Simulation summary

Formula & Symmetry & Case & Method & Median optical excitation energy [eV] \\
\hline
SbGaO$_2$Se & P4mm & -1.5% (001) biaxial strain & r2SCAN & 4.928 \\